Simulation summary

* clean copper (111) surface, reaction [C4H9O3P]H* + Hf(NEtMe)4 → [C4H9O3P]Hf(NEtMe)3* + HNEtMe (Hf(NEtMe)4 = tetrakis(ethylmethylamido)hafnium) at a full inhibitor layer of butylphosphonic acid (bound by BuPO3H2 → PC4H10O3* + ½ H2; 5.4 per nm²), less one molecule per cell,, 1.48 nm² slab cell, gas phase at 10 Pa: transition-state theory on r²SCAN+rVV10 (remark: not checked against measurements; a chelated product may be lower; a product has no bond to the surface, and might desorb; an unconfirmed saddle; the reference layer relaxed to a lower form; the separated products may be too high; with estimated vibrations) log10 of the site-normalized net reaction rate in s⁻¹ at 150 °C, with competing channels neglected -16.4, log10 of the site-normalized net reaction rate in s⁻¹ at 250 °C, with competing channels neglected -14.4, log10 of the site-normalized net reaction rate in s⁻¹ at 350 °C, with competing channels neglected -13.0
* clean tungsten (110) surface, reaction HfCp(NMe2)3 → C11H22HfN3* + H* (by C-H scission; HfCp(NMe2)3 = (cyclopentadienyl)tris(dimethylamido)hafnium) at a full inhibitor layer of butanal (bound by butanal → C4H7O* + ½ H2; 4.0 per nm²), 1.48 nm² slab cell, gas phase at 10 Pa: transition-state theory on optB88-vdW//r²SCAN+rVV10 (remark: not checked against measurements; a product has no bond to the surface, and might desorb; assumes that the H is carried off; with estimated vibrations) log10 of the site-normalized net reaction rate in s⁻¹ at 150 °C, with competing channels neglected -20.2, log10 of the site-normalized net reaction rate in s⁻¹ at 250 °C, with competing channels neglected -17.7, log10 of the site-normalized net reaction rate in s⁻¹ at 350 °C, with competing channels neglected -16.0
* amorphous SiO2 with 4.1 OH/nm², reaction [C5H15N2Si]* + Ru(tmm)(CO)3 → [C5H15N2Si]Ru(tmm)(CO)2* + CO (Ru(tmm)(CO)3 = tricarbonyl(trimethylenemethane)ruthenium) at a full inhibitor layer of tris(dimethylamino)(methyl)silane (bound by SiMe(NMe2)3 + H* → SiC5H15N2* + C2H7N; 1.4 per nm²), 1.45 nm² slab cell, gas phase at 10 Pa: transition-state theory on r²SCAN+rVV10 (remark: not checked against measurements; an unconfirmed saddle; one patch of a glass that a learned potential made; the slab has a lower form; with estimated vibrations) log10 of the site-normalized net reaction rate in s⁻¹ at 150 °C, with competing channels neglected -18.4, log10 of the site-normalized net reaction rate in s⁻¹ at 250 °C, with competing channels neglected -15.2, log10 of the site-normalized net reaction rate in s⁻¹ at 350 °C, with competing channels neglected -13.0
* clean molybdenum (110) surface, reaction SiMe(NMe2)3 → C7H20N3Si* + H* (by C-H scission; SiMe(NMe2)3 = tris(dimethylamino)(methyl)silane), 1.12 nm² slab cell, gas phase at 10 Pa: transition-state theory on rev-vdW-DF2//r²SCAN+rVV10 (remark: this method missed its lab check on sticking probabilities; assumes that the H is carried off; with estimated vibrations) log10 of the site-normalized net reaction rate in s⁻¹ at 150 °C, with competing channels neglected 4.3, log10 of the site-normalized net reaction rate in s⁻¹ at 250 °C, with competing channels neglected 4.2, log10 of the site-normalized net reaction rate in s⁻¹ at 350 °C, with competing channels neglected 3.9, log10 of the site-normalized net reaction rate in s⁻¹ at 450 °C, with competing channels neglected 2.9
* amorphous Si3N4 surface with 4.3 F atoms and 4.3 NH groups per nm², reaction F* + RuO4 → RuO4F* (bound by one of its O in the place of that F), 1.16 nm² slab cell, gas phase at 10 Pa: transition-state theory on rev-vdW-DF2//r²SCAN+rVV10 (remark: this method missed its lab check on sticking probabilities; a higher saddle may lie on the way; its edge-sharing tetrahedra may be unusually reactive; one patch of a glass that a learned potential made; the product can fall back, so it assumes a further step that takes 1 s; the slab has a lower form; with estimated vibrations) log10 of the site-normalized net reaction rate in s⁻¹ at 150 °C, with competing channels neglected -25.3, log10 of the site-normalized net reaction rate in s⁻¹ at 250 °C, with competing channels neglected -23.0, log10 of the site-normalized net reaction rate in s⁻¹ at 350 °C, with competing channels neglected -21.4, log10 of the site-normalized net reaction rate in s⁻¹ at 450 °C, with competing channels neglected -20.3
* clean ruthenium (0001) surface, reaction MoO2Cl2 → MoOCl2* + O* at a full inhibitor layer of pyridine (bound by pyridine → pyridine*; 2.5 per nm²), 1.57 nm² slab cell, gas phase at 10 Pa: transition-state theory on rev-vdW-DF2//r²SCAN+rVV10 (remark: not checked against measurements; the product can fall back, so it assumes a further step that takes 1 s; with estimated vibrations) log10 of the site-normalized net reaction rate in s⁻¹ at 250 °C, with competing channels neglected -8.3, log10 of the site-normalized net reaction rate in s⁻¹ at 400 °C, with competing channels neglected -6.9, log10 of the site-normalized net reaction rate in s⁻¹ at 550 °C, with competing channels neglected -7.9
* amorphous Si2N2O with 1.7 NH2, 3.4 OH and 3.4 NH per nm², reaction Mo(CO)6 → Mo(CO)5* + CO, 1.18 nm² cell, gas at 10 Pa: transition-state theory on optB88-vdW//r²SCAN+rVV10 (remark: r2SCAN+rVV10 missed its lab check on sticking probabilities; its edge-sharing tetrahedra may be unusually reactive; one patch of a glass that a learned potential made; the slab has a lower form) log10 of the site-normalized net reaction rate in s⁻¹ at 150 °C, with competing channels neglected -5.7, log10 of the site-normalized net reaction rate in s⁻¹ at 250 °C, with competing channels neglected -4.6, log10 of the site-normalized net reaction rate in s⁻¹ at 350 °C, with competing channels neglected -3.8, log10 of the site-normalized net reaction rate in s⁻¹ at 450 °C, with competing channels neglected -3.2
* bare TiN(100), reaction Ru(EtCp)(dmpd) → Ru(EtCp)* + dmpd* (Ru(EtCp)(dmpd) = (2,4-dimethylpentadienyl)(ethylcyclopentadienyl)ruthenium) at a full inhibitor layer of aniline (bound by aniline → C6H6N* + ½ H2; 4.5 per nm²), 1.78 nm² cell, gas at 10 Pa: transition-state theory on rev-vdW-DF2//r²SCAN+rVV10 (remark: not checked against measurements; a surface atom is drawn up, over an unknown barrier; from a constrained structure, not a true saddle; its electronic state is in doubt; the final products' energy is unknown; with estimated vibrations) log10 of the site-normalized net reaction rate in s⁻¹ at 150 °C, with competing channels neglected -75.3, log10 of the site-normalized net reaction rate in s⁻¹ at 250 °C, with competing channels neglected -61.2, log10 of the site-normalized net reaction rate in s⁻¹ at 350 °C, with competing channels neglected -51.6